First-principles data

compound, space group, case, functional, remark, result
Mo-Ni compound MoNi4, "R-3m, rhombohedral", at the lattice parameters of MoPd4, DFT-r2SCAN, -, density of states within about 0.2 eV of the Fermi level 1.388 states/eV per atom; spin polarisation near the Fermi level -57.34 %; largest spin moment on one atom 0.939 μB
La-Zn-Ga compound LaZn4Ga2, "Cmmm, orthorhombic", -, PET-OMat-S (machine-learned potential), without LO-TO splitting, top optical phonon 211 cm⁻¹
Al4SbAs3, "Amm2, orthorhombic", -, MACE-MPA-0 (machine-learned potential), without LO-TO splitting, top optical phonon 335 cm⁻¹
Sr2SH2, P-3m1, +2.25% shear strain between [1-100] and [0001], HSE06+BSE, -, binding energy of the lowest direct exciton 0.674 eV; energy of the lowest bright exciton 3.318 eV; onset of strong absorption (10 per μm) 3.251 eV; reflectance at 589 nm 15.02 %; refractive index at 589 nm 2.265
La2NiO4, I4/mmm, +3.6% shear strain between [100] and [001], vdW-DF-cx, not the ground state, net moment 0.12 μB per atom
strontium chromium oxide (Sr2Cr2O5), "Pmmm, orthorhombic", -, sX-LDA, -, net moment 0.67 μB per atom
gamma-Si3N4, Fd-3m, -1.5% biaxial strain in the (111) plane, GFN1-xTB (tight binding), -, "energy relative to the unstrained cell 7.608 meV/atom; mean in-plane stress, positive in tension -9.246 GPa"
YTeF, "P6_3/mmc, hexagonal", -, TASK, -, mean electron mass 0.48 electron masses